DFT results

At the r2SCAN with spin–orbit coupling level, holes in Pb2CdUO6 in P21/c shows a peak τ-scaled power factor σS²/τ at 900 K of 19 ×10¹⁰ W/(m K² s).

At the HSE06 with spin–orbit coupling level, CaAuP in P63/mmc shows a S (undoped, τ ∝ 1/DOS, 300 K) of -51 uV/K, a S (undoped, τ ∝ 1/DOS, 600 K) of 4 uV/K and a S (undoped, τ ∝ 1/DOS, 900 K) of 39 uV/K.

According to r2SCAN+U+rVV10 shifted to the HSE06 gap, TlFe2Cl8 in C2/m has a linear absorption coefficient (direct transitions, 589 nm) of 12 per μm.

According to r2SCAN shifted to the HSE06 gap, YAl6Si18O2N30 in P1 has a RI at 589 nm of 1.64.

At the DFT-r2SCAN level, Ti6NbMo2 in P-3m1 shows a Curie-Weiss temperature θCW of 86 K.

At the DFT-r2SCAN level, MoFeNiPt in I-4m2 shows a platinum electric field gradient (Vzz) of -10.5 ×10²¹ V/m² and an EFG asymmetry (Pt) of 0.00.

At the DFT-r2SCAN level, the 197Au Mössbauer spectrum of Ti4AuC2S in P-6m2 shows a ΔEQ(Au) of -3.20 mm/s, a gold electric field gradient (Vzz) of -30.1 ×10²¹ V/m² and an EFG asymmetry (Au) of 0.00.

At the r2SCAN with HSE06 band edges level, interstitial tellurium in ordered BeTe0.5Se0.5 in I-42d (in the growth that favours it most) shows a defect formation energy of the 0 charge state for EF at the valence band edge of 4.06 eV and a defect formation energy of the -2 charge state for EF at the valence band edge of 9.46 eV.

According to DFT-r2SCAN, Sc2CoPdC in P4/mmm has an AFM ordering temperature (TN) of 123 K, a mean-field ordering temperature of 447 K, a Curie-Weiss temperature θCW of -124 K, a bandwidth of the spin-wave dispersion of 374 meV and a spin-wave velocity along the fastest direction of 150 km s⁻¹.

At the r2SCAN+rVV10 with HSE06 band edges level, Bi2Se3O10(110) [C2/c] covered by YSi(010) [Cmcm] (remark: this method failed a lab check: a barrier's change between two metals on one substrate) shows a ΦBn of 0.73 eV.

At the DFT-r2SCAN level, CsNpOsO6 in Imma shows a magnitude of the Os quadrupole coupling constant of 362 MHz and a highest-frequency Os NQR line of 182 MHz.

According to r2SCAN with HSE06 band edges, a gadolinium substitutional on cadmium in CdGeAsP in I212121 (in the growth that favours it most) has a formation energy for EF in the middle of the band gap of 1.79 eV.

At the r2SCAN with spin–orbit coupling level, Hf3TaFe8 in R3m shows an orbital contribution to the Ta magnetic moment with spins oriented along the c axis of -0.024 Bohr magnetons and an orbital moment μL of Ta for spins parallel to the a axis of -0.023 Bohr magnetons.

According to DFT-r2SCAN, Fe3Al9Si in P63/mmc has a Curie-Weiss temperature θCW of 276 K.

According to DFT-r2SCAN, the 193Ir Mössbauer spectrum of HfFeIrIn in F-43m has a ΔEQ(Ir) of 0.01 mm/s, an iridium electric field gradient (Vzz) of 0.053 ×10²¹ V/m² and an EFG asymmetry (Ir) of 0.00.

According to DFT-HSE06, CsYb2F7 in Cmmm has a calculated band-gap energy of 6.47 eV.